Simulation summary

(CH₃)₃CNH₂(ad) → CH₃C(CH₂)(CH₃)NH₂(ad) + H(ad) on EtCp/Ru(0001) (EtCp precoverage 1.9 × 10¹⁴ cm⁻²), cell cross-section 1.59 nm^2 by r2SCAN+rVV10//rev-vdW-DF2 (remark: the same calculation in rev-vdW-DF2 missed its lab check on clean surfaces' barriers; any barrier to entering the layer is left out) -> energy of the transition state relative to the gas-phase reactant -0.49 eV
the reaction Si3H8* → SiH3SiH2SiH2* + H* on Si-terminated TiSi(210) (axes b < c < a) by r2SCAN+rVV10//rev-vdW-DF2 (remark: the same calculation in rev-vdW-DF2 missed its lab check; it probably has a faster way to split) -> energy of the transition state relative to the gas-phase reactant -2.27 eV
reaction HI* → H* + I* on Al/Ni-terminated NiAl(110) precovered with 4.3 I per nm², cell cross-section 0.94 nm^2 by r2SCAN+rVV10//rev-vdW-DF2 (remark: the same calculation in rev-vdW-DF2 missed its lab check on clean surfaces' barriers; any barrier to entering the layer is left out; the top lies below the separated reactants or products) -> energy of the transition state relative to the gas-phase reactant -0.29 eV
N₂H₄* → 2 NH₂* on F-precovered Mo(110) (10.7 F/nm²), cell cross-section 1.12 nm^2 by r2SCAN+rVV10//rev-vdW-DF2 (remark: the same calculation in rev-vdW-DF2 missed its lab check on clean surfaces' barriers; the layer has a lower arrangement that the search missed; any barrier to entering the layer is left out) -> energy of the transition state relative to the gas-phase reactant -1.45 eV
the reaction Rh(C2H4)2(Cp)* → Rh(cyclo[CCHCHCHCH])(C2H4)2* + H* on Rh(111) precovered with 10.2 O per nm², 1.57 nm² cell by r2SCAN+rVV10//rev-vdW-DF2 (remark: the same calculation in rev-vdW-DF2 missed its lab check on clean surfaces' barriers; any barrier to entering the layer is left out; the slab's lower magnetic state isn't used) -> energy of the transition state relative to the gas-phase reactant -0.97 eV
the reaction Al(CH3)3* → Al(CH3)2* + CH3* on Al-terminated θ-CuAl2(001) precovered with 4.1 CH3 per nm², 1.46 nm² cell by RPBE//rev-vdW-DF2 (remark: the saddle has no imaginary mode on a rigid slab; the surface itself rearranges) -> energy of the transition state relative to the gas-phase reactant 0.56 eV, energy of the transition state less that on the clean surface, both relative to the gas 0.47 eV
the reaction SiCl4* → SiCl3* + Cl* on Si-terminated C54-TiSi2(111) by RPBE//rev-vdW-DF2 -> energy of the transition state relative to the gas-phase reactant 1.13 eV
bond cleavage in adsorbed SiCl₃N(C(CH₃)(NCH(CH₃)₂))(CH(CH₃)₂) yielding the adsorbates SiCl₂N(C(CH₃)(NCH(CH₃)₂))(CH(CH₃)₂) and Cl on CoSi(100) with mixed Co/Si termination by r2SCAN+rVV10//rev-vdW-DF2 (remark: the same calculation in rev-vdW-DF2 missed its lab check; the slab's lower magnetic state isn't used) -> energy of the transition state relative to the gas-phase reactant -0.53 eV
the reaction HCl* → Cl* + H* on Ir(111) precovered with 5.8 CO per nm², 1.03 nm² cell by rev-vdW-DF2 (remark: this method missed its lab check on clean surfaces' barriers; any barrier to entering the layer is left out) -> energy of the transition state relative to the gas-phase reactant -0.21 eV
cyclo[C(CH₂CH₃)CH₂CH₂CH₂CH]* + * → cyclo[C(CH₂CH₃)CH₂CH₂CHCH]* + H* on IrAl(110) (Al/Ir-terminated) by RPBE//rev-vdW-DF2 -> energy of the transition state relative to the gas-phase reactant 0.97 eV
Cl atom transfer from adsorbed SiCl₄ to the Si-terminated Mo₅Si₃(110) surface, leaving SiCl₃* by RPBE//rev-vdW-DF2 -> energy of the transition state relative to the gas-phase reactant 1.08 eV
reaction Ta((CH3)3CN)(N(CH3)2)3* → Ta(CH3C(CH2)(CH3)N)(N(CH3)2)3* + H* on Al-terminated Al3Ta(110) by RPBE//rev-vdW-DF2 -> energy of the transition state relative to the gas-phase reactant 1.82 eV
bond scission of adsorbed SiH₂Cl₂ that gives SiH₂Cl* and Cl* on copper (111) by RPBE//rev-vdW-DF2 -> energy of the transition state relative to the gas-phase reactant 1.00 eV
reaction Rh(C2H4)2(Cp)* → Rh(C2H4)2* + (Cp)* on Si-terminated MnP-type RhSi(011) (axes b < a < c) by RPBE//rev-vdW-DF2 (remark: DFT didn't follow the whole path; the saddle is mainly another motion than the bond's breaking) -> energy of the transition state relative to the gas-phase reactant 1.16 eV
the reaction AlF2I* → AlFI* + F* on Al/Co-terminated CoAl(110) by rev-vdW-DF2 (remark: this method missed its lab check) -> energy of the transition state relative to the gas-phase reactant -1.28 eV
the reaction C2H4* → 2 CH2* on Al-terminated γ-TiAl(110) by RPBE//rev-vdW-DF2 -> energy of the transition state relative to the gas-phase reactant 1.40 eV
SiH₂F₂* → SiHF₂* + H* step on the Si-terminated PtSi(011) slab (axes b < a < c) by RPBE//rev-vdW-DF2 -> energy of the transition state relative to the gas-phase reactant 0.46 eV
surface step SiI₃OC(CH₃)(CHC(CH₃)(O))* → acac* + SiI₃* on the Ni/Si-terminated NiSi(111) surface, acac: acetylacetonate by RPBE//rev-vdW-DF2 (remark: only an estimate, as no saddle converged) -> energy of the transition state relative to the gas-phase reactant 0.51 eV
the reaction AlHCl2* → AlHCl* + Cl* on Co(0001) by optB88-vdW//rev-vdW-DF2 (remark: the same calculation in rev-vdW-DF2 missed its lab check; the path may not begin at the reactant's pose; the top lies below the separated reactants or products) -> energy of the transition state relative to the gas-phase reactant -1.74 eV